[SevenNet-l3i5 (machine-learned potential)] TiGe (F-43m) (remark: doubtful: the cell is unstable against strain in DFT): elastic constant C11 = 38.60 GPa, elastic constant C12 = 35.59 GPa, elastic constant C44 = -1.07 GPa